Formula & System & Method & Remark & Result \\
\hline
nitrogen-on-oxygen substitutional defect in amorphous indium-gallium-zinc oxide (In:Ga:Zn molar ratio of 3:2:1) & in place of an O atom that was bonded to two Ga (1.98, 2.11 Å) and two In (2.12, 2.19 Å) & HSE & a learned potential made the glass; not checked against measurements, and a related check on crystals missed; the RPA puts such levels lower in energy; one site in one model & transition level (+/−) below E$_c$ 1.07 eV \\
self-trapped holes (peroxide, charge state +2) in amorphous Ga-Zn-O (Ga:Zn = 2:1) & within a few Å of a VBM O site, initial bond lengths: O–Ga 1.82 Å, O–Zn 1.90 and 1.94 Å & r²SCAN & a learned potential made the glass; not checked against measurements, and a related check on crystals missed; one site in one model & transition level (2+/0) below E$_c$ 2.01 eV; transition level (2+/0) above E$_v$ 0.03 eV \\
substitutional nitrogen impurity (N_O) in amorphous InGaZnO$_4$ prepared by melt quenching at 270 K/ps & O site, original bond lengths 1.82 Å (Ga), 2.14 Å (In), 2.32 Å (In) & HISS & a learned potential made the glass; not checked against measurements, and a related check on crystals missed; one site in one model & transition level (+/−) below E$_c$ 1.02 eV; transition level (+/−) above E$_v$ 2.34 eV \\
nitrogen substituting for oxygen in amorphous gallium zinc oxide with Ga:Zn = 1:1 & O site, original bond lengths 1.80 Å (Ga), 1.85 Å (Zn), 1.96 Å (Zn) & HSE & a learned potential made the glass; not checked against measurements, and a related check on crystals missed; a single hole may be bound too weakly; one site in one model & donor level (+/0) below E$_c$ 1.49 eV; acceptor level (0/−) below E$_c$ 1.03 eV; donor level (+/0) above E$_v$ 1.60 eV; acceptor level (0/−) above E$_v$ 2.06 eV \\
N on O's site in amorphous In-Ga-Zn oxide (In:Ga:Zn = 1:2:1) & at an O site originally bonded to Zn at 1.93 Å, Zn at 1.94 Å, Zn at 2.01 Å, Ga at 2.02 Å & HISS & a learned potential made the glass; not checked against measurements, and a related check on crystals missed; a single hole may be bound too weakly; one site in one model & donor level (+/0) below E$_c$ 1.60 eV; acceptor level (0/−) below E$_c$ 1.18 eV; donor level (+/0) above E$_v$ 1.89 eV; acceptor level (0/−) above E$_v$ 2.32 eV \\
fluorine substituting for oxygen in amorphous indium gallium oxide with In:Ga = 1:1 & O site originally coordinated by two Ga at 1.84 and 1.85 Å and one In at 2.18 Å & HISS & a learned potential made the glass; not checked against measurements; one site in one model & transition level (+/−) below E$_c$ -0.72 eV \\
nitrogen-on-oxygen substitutional defect in amorphous indium-gallium-zinc oxide (In:Ga:Zn molar ratio of 2:1:1) & O site with Zn–O = 1.97 Å and In–O = 2.16, 2.18, 2.26 Å before defect formation & HISS & a learned potential made the glass; not checked against measurements, and a related check on crystals missed; a single hole may be bound too weakly; one site in one model & donor level (+/0) below E$_c$ 1.45 eV; acceptor level (0/−) below E$_c$ 1.23 eV; donor level (+/0) above E$_v$ 1.91 eV; acceptor level (0/−) above E$_v$ 2.13 eV \\
nitrogen-on-oxygen substitutional defect in amorphous indium-gallium-zinc oxide (In:Ga:Zn molar ratio of 2:1:2) & O site originally coordinated by two Ga at 1.78 and 1.91 Å and one In at 2.15 Å & HISS & a learned potential made the glass; not checked against measurements, and a related check on crystals missed; a single hole may be bound too weakly; one site in one model & donor level (+/0) below E$_c$ 1.03 eV; acceptor level (0/−) below E$_c$ 0.54 eV; donor level (+/0) above E$_v$ 2.28 eV; acceptor level (0/−) above E$_v$ 2.77 eV \\
fluorine substituting for oxygen in amorphous indium gallium oxide with In:Ga = 3:1 & in place of an O atom that was bonded to two Ga (1.84, 1.98 Å) and two In (2.24, 2.43 Å) & HSE & a learned potential made the glass; not checked against measurements; one site in one model & transition level (+/−) below E$_c$ -1.39 eV \\
nitrogen substituting for oxygen in amorphous indium zinc oxide with In:Zn = 2:1 & averaged over sites & r²SCAN & a learned potential made the glass; not checked against measurements, and a related check on crystals missed; a single hole may be bound too weakly & donor level (+/0) below E$_c$ 0.08 eV; acceptor level (0/−) below E$_c$ 0.07 eV; donor level (+/0) above E$_v$ 0.77 eV; acceptor level (0/−) above E$_v$ 0.78 eV \\
interstitial O in amorphous In-Ga oxide (In:Ga = 2:1) & at a site where it rests at charge 0 as a peroxide ion, with O bonded to Ga at 1.98 Å, In at 2.30 Å, In at 2.32 Å, and O bonded to Ga at 2.13 Å, In at 2.13 Å & HISS & a learned potential made the glass; not checked against measurements, and a related check on crystals missed; one site in one model & transition level (0/2−) below E$_c$ 1.47 eV; transition level (0/2−) above E$_v$ 1.83 eV \\
interstitial O in amorphous Ga-Zn oxide (Ga:Zn = 5:1) & at a site where it rests at charge 0 as a peroxide ion, with O bonded to Ga at 2.06 Å, Ga at 2.07 Å, and O bonded to Ga at 1.93 Å, Ga at 2.06 Å & HSE & a learned potential made the glass; not checked against measurements, and a related check on crystals missed; the RPA puts such levels lower in energy; one site in one model & transition level (0/2−) below E$_c$ 1.64 eV \\